Task: estimate the DFT (r2SCAN) result for K substituting for Ti in anatase titanium dioxide (I4_1/amd) (remark: this charge state isn't settled).
Answer: nearest-neighbor K-O distance (charge state +3) 2.50 Å, displacement of K from the lattice site in charge state +3 1.38 Å, nearest-neighbor K-O distance (charge state +2) 2.48 Å, displacement of K from the lattice site in charge state +2 1.39 Å, nearest-neighbor K-O distance (charge state -1) 2.35 Å and displacement of K from the lattice site in charge state -1 1.10 Å

Q: What does harmonic transition-state theory on RPBE//rev-vdW-DF2 give for Al(CH3)F* dissociation to Al(CH3)* + F* at the (321) surface of molybdenum?
A: The log10(kf/s⁻¹) at 200 °C is 11.8, the log10(kf/s⁻¹) at 300 °C is 11.9, the log10(kf/s⁻¹) at 400 °C is 12.1 and the log10 kb (s⁻¹ per site, unit coverages) at 300 °C is 10.3.

Q: What does DFT (r2SCAN) give for a Ga atom (bonded to 5 O; to 4 O without the defect; 2.46 Å from the defect) at an O vacancy holding two H (charge +2; as one H on metal and a hydroxyl; the missing O was bonded to 1 In and 3 Zn; nearest metals In at 2.0 Å, Zn at 2.1 Å, Zn at 2.3 Å, Zn at 2.8 Å and Zn at 3.1 Å) in amorphous oxide with a metal composition of In:Ga:Zn = 3:1:1 (remark: not checked against measurements; a learned potential made the glass; without the cell's charged background, about 0.2 eV higher per unit of positive charge; with the core hole its sign may differ)?
A: The Ga 1s XPS binding energy shift (initial-state approximation) referenced to the mean of all Ga sites in the defect-free film is 0.17 eV and the Ga 1s binding energy shift without final-state effects, relative to the same atom in the absence of the defect is 0.05 eV.

Task: estimate the hybrid DFT (HSE06) result for O-site S (SO) in orthorhombic HfO2 (hafnium oxide) (Pca21) (substitutional site 4a, first coordination shell 3 × Hf and 1 × O, average site-to-neighbour distance 2.21 Å) (remark: this charge state isn't settled).
Answer: nearest-neighbor S-O distance (charge state +4) 1.57 Å, displacement of S from the lattice site in charge state +4 1.21 Å, nearest-neighbor S-O distance (charge state +2) 1.68 Å, displacement of S from the lattice site in charge state +2 0.26 Å, nearest-neighbor S-Hf distance (charge state 0) 2.35 Å and displacement of S from the lattice site in charge state 0 0.42 Å

Q: What does HSE06-D3(BJ)//r²SCAN+rVV10 give for the reaction PH3(g) → PH2* + H* (dissociative adsorption) at two neighbouring top atoms (bare Si and bare Si) on otherwise hydrogen-covered silicon (111) surface (1.15 nm² slab cell) (remark: r2SCAN+rVV10 missed its lab check on barriers)?
A: The barrier height referenced to the adsorbed state is 0.12 eV, the ETS relative to separated reactants is -1.08 eV and the reverse activation energy is 1.64 eV.

Task: estimate the DFT (r2SCAN) result for an In atom (neighbours O at 2.01, 2.04, 2.06 and 2.10 Å; nearest metal Zn at 2.88 Å; 4.49 Å from the defect) at an O vacancy (charge +1; the missing O was bonded to 2 Ga and 1 Zn; nearest metals Ga at 1.7 Å, Zn at 2.9 Å, Ga at 3.0 Å, Ga at 3.1 Å and Ga at 3.3 Å) in amorphous oxide with a metal composition of In:Ga:Zn = 1:3:2 (remark: not checked against measurements; a learned potential made the glass; this method's Ga and In couplings were 30 to 70% too small in two measured radicals; the isotropic part lacks core polarization; this form is never the stable one in HSE06).
Answer: isotropic hyperfine parameter a for In-115 258 MHz, ¹¹⁵In hyperfine interaction along the principal axis of weakest coupling 253 MHz, A_mid(¹¹⁵In) (hyperfine principal value of intermediate magnitude) 254 MHz and ¹¹⁵In hyperfine coupling tensor principal component (largest in magnitude) 268 MHz

Q: What does r²SCAN ΔSCF on r²SCAN+rVV10 geometries give for a C atom (in C8H12Pt; bonded to 3 H and Pt) of reacted Pt(MeCp)Me3 (split into C8H12Pt (on Al and Ru), CH3 (on Al and Ru) and H (on Ru)) on clean RuAl(110) surface (1.00 nm⁻² coverage) (remark: not checked against measurements; other products may be lower)?
A: The ΔEB(C 1s) relative to C bound to 3 H and Pt in Pt(MeCp)Me3 vapor, vacuum-referenced by adding the adsorbate-free surface's work function is -1.20 eV, the initial-state part of the C 1s shift (relative to C bonded to 3 H and Pt in gaseous Pt(MeCp)Me3, after adding the adsorbate-free surface's work function) is 0.78 eV and the final-state (screening) part of the C 1s shift (relative to C bonded to 3 H and Pt in gaseous Pt(MeCp)Me3, after adding the adsorbate-free surface's work function) is -1.98 eV.

Q: What does transition-state theory on optB88-vdW//r²SCAN+rVV10 (no better than guessing on published processes) give for the initial uptake of tetrakis(ethylmethylamido)hafnium with no inhibitor on clean Cu(111) vs. methylated amorphous SiO2 as a proxy for SiOCH, with Si-CH3 and OH densities of 2.8 and 1.4 nm⁻² (precursor partial pressure 10 Pa) (remark: r2SCAN+rVV10 missed its lab check on sticking probabilities; first steps on ideal surfaces, not a film's selectivity; one patch of a glass that a learned potential made; the slab may have a lower form; this approach missed its lab check on selectivity; uptake on Cu(111) may be too high; uptake on SiOCH may be too high)?
A: The orders of magnitude by which uptake on Cu(111) is faster than on SiOCH at 150 °C is 0.0, the orders of magnitude by which uptake on Cu(111) is faster than on SiOCH at 250 °C is 0.0 and the orders of magnitude by which uptake on Cu(111) is faster than on SiOCH at 350 °C is -0.3.

Task: estimate the rev-vdW-DF2//r²SCAN+rVV10 result for the reaction Mo(cht)(CO)3 → Mo(cht)(CO)2* + CO (Mo(cht)(CO)3 = tricarbonyl(cycloheptatriene)molybdenum) at a full inhibitor layer of bis(dimethylamino)dimethylsilane (bound by SiMe2(NMe2)2 + H* → SiC4H12N* + C2H7N; 2.1 per nm²) on amorphous SiO2 surface bearing 4.1 OH groups per nm² (lateral cell area: 1.45 nm²) (remark: not checked against measurements; one patch of a glass that a learned potential made; other bonds change too; the slab has a lower form).
Answer: adsorbed-product state energy with respect to the isolated reactants 1.16 eV and energy of the separated products relative to the separated reactants 1.29 eV

Task: estimate the HSE06 on r²SCAN+rVV10 geometries result for wurtzite Al0.67Sc0.33N with La on 16.7% of the cation sites ((0001) film at +2% biaxial strain, one quasi-random Al24Sc16La8N48 cell, uniform polarization reversal through the layered hexagonal structure) (remark: not checked against measurements).
Answer: energy barrier to polarisation reversal, ΔEb 179.7 meV per formula unit

Task: estimate the PBEsol on r²SCAN geometries result for the antiphase boundary on (110) in GaP (F-43m) (after sliding sideways from the ideal structure, under 2% compressive biaxial strain in the plane) (remark: not checked against measurements).
Answer: fault energy per unit area 524 mJ/m²

Q: What does scalar-relativistic LDA give for an isolated pair of neutral Al and Cr atoms (lowest electronic state found, relative to the separate atoms) (remark: not checked against measurements)?
A: The interatomic potential energy U(r) at r = 0.15 Å is 10717.0 eV, the interatomic potential energy U(r) at r = 0.2 Å is 6114.8 eV, the interatomic potential energy U(r) at r = 0.25 Å is 3867.3 eV, the interatomic potential energy U(r) at r = 0.3 Å is 2629.7 eV, the interatomic potential energy U(r) at r = 0.35 Å is 1785.1 eV and the interatomic potential energy U(r) at r = 0.4 Å is 1239.9 eV.

Task: estimate the HSE06 on r²SCAN geometries result for an O atom (bonded to 1 In, 1 Ga and 1 Zn; 3.54 Å from the defect) at an O vacancy holding one H (charge -1; as H on metal; the missing O was bonded to 2 Ga and 2 Zn; nearest metals Ga at 1.8 Å, Zn at 2.5 Å, Ga at 2.9 Å, In at 3.3 Å and Zn at 3.5 Å) in amorphous InGaZnO4 of low density (5.24 g/cm³) (remark: such values missed their lab check; a learned potential made the glass; it may ionize in a larger cell; metals trap two of the electrons, and in HSE06 such forms are almost never as stable as charge +1; includes a lasting rearrangement of the glass).
Answer: ¹⁷O quadrupole coupling constant (C_Q) 4.63 MHz

Q: What does rev-vdW-DF2 give for Ni on Mo's site in free-standing monolayer 2H-MoS2 (remark: such values missed their lab check)?
A: The ε(-1/-2) − Ev is 2.16 eV, the Ec − ε(-1/-2) is -0.43 eV and the vacuum-referenced (-1/-2) charge transition level is -4.00 eV.

Task: estimate the DFT (r2SCAN) result for titanium at the [1-10] tilt Σ11 (332) symmetric coincidence-site-lattice grain boundary in FCC Cu (solute replacing Cu at 3.6 Å from the GB plane, coverage of 1 atom per 1.20 nm²) (remark: this method missed its lab check).
Answer: solute binding energy relative to a substitutional site in bulk Cu, negative if bound -0.12 eV

Q: What does DFT (r2SCAN) give for AlN (wurtzite), Gd content 8.33% of cation sites ((0001) thin film, in-plane biaxial strain +1%, one Al44Gd4N48 quasirandom supercell, homogeneous ferroelectric switching along the path through the planar h-BN-like configuration) (remark: not checked against measurements)?
A: The energy barrier to polarisation reversal, ΔEb is 359.4 meV per formula unit and the energy of the switched state referenced to the as-built state, dopants staying on the same sites is 0.7 meV per formula unit.

Task: estimate the ωB97X-D3(BJ) result for the reactant complex of the gas-phase oxidative addition Rh(MeCp) + NH3 → RhH(MeCp)(NH2) (triplet state).
Answer: d(N–H) for the bond broken by the reaction 1.01 Å, nitrogen-hydrogen bond order from Mayer analysis for the bond that the reaction breaks 0.98, Rh–N separation for the bond created by the reaction 2.19 Å, Rh-N Mayer bond order (bond formed by the reaction) 0.34, Rh–H separation for the bond created by the reaction 2.70 Å and Rh-H Mayer bond order (bond formed by the reaction) 0.00

Task: estimate the r²SCAN+rVV10//rev-vdW-DF2 result for the reaction Pt(CH3)(cod)* → Pt(cod)* + CH3* on Si-terminated PtSi(011) (axes b < a < c) (cod: 1,5-cyclooctadiene) (remark: the same calculation in rev-vdW-DF2 missed its lab check).
Answer: barrier height from the adsorbed reactant to the transition state 0.34 eV

Task: estimate the RPBE//rev-vdW-DF2 result for H atom transfer from adsorbed CH3 to the Si-terminated NiSi2(111) surface, leaving CH2*.
Answer: barrier height from the adsorbed reactant to the transition state 2.03 eV

Q: What does r²SCAN on r²SCAN+rVV10 geometries give for an N atom (in C2H6N; bonded to 2 C, and to Ru of the surface) of reacted W(NtBu)2(NMe2)2 (split into C10H24N3W (on Ru) and C2H6N (on Ru)) on bare Ru(0001) slab (0.63 nm⁻² coverage) (remark: other products may be lower)?
A: The ground-state q_Bader(N) is -1.12 e, the Bader charge of N with the core hole (hole charge included) is -1.15 e and the screening electrons gained by the adsorbate with the core hole (Bader count, which overstates charge transfer) is 0.70.

Q: What does LC-ωPBE-D3(BJ)/SMD//B3LYP-D4 with no outer waters give for [RuO(H2O)5]^2+ + NH3 <=> [RuO(NH3)(H2O)4]^2+ + H2O (aqueous) (remark: not checked against measurements, and ωB97M-V/SMD's mean absolute error on binding constants is 8.1 log units)?
A: The log Keq at 25 °C is 13.4.

Q: What does r²SCAN+rVV10 give for the reaction N-H* + Mo(NMe2)4 → N-Mo(NMe2)3* + HNMe2 (Mo(NMe2)4 = tetrakis(dimethylamido)molybdenum) at a full inhibitor layer of acetic acid (bound by AcOH + NH2* → C2H3O2* + NH3; 4.3 per nm²) on a-Si3N4 surface bearing 4.3 NH2 groups and 4.3 NH groups per nm² (lateral cell area: 1.16 nm²) (remark: one patch of a glass that a learned potential made; the slab has a lower form)?
A: The shorter reacting H–N bond distance at the saddle point is 1.28 Å, the longer reacting H-N distance at the transition state is 1.35 Å, the shorter reacting Mo–N bond distance at the saddle point is 2.24 Å and the longer reacting Mo-N distance at the transition state is 3.53 Å.

Q: What does hybrid DFT (HSE06) give for substitutional Na (NaC) in diamond (carbon) (global-minimum configuration found for each charge state) (remark: the spin is unsure)?
A: The one third of the trace of the isotropic elastic dipole tensor, Tr(P)/3, in the +1 charge state with the Fermi energy at the valence-band edge (positive if the defect expands the lattice) is 30.6 eV.

Task: estimate the hybrid DFT (HSE06) result for Zr on Ge's site in zinc-blende GeSi (F-43m).
Answer: nearest-neighbor Zr-Si distance (charge state 0) 2.52 Å and displacement of Zr from the lattice site in charge state 0 0.96 Å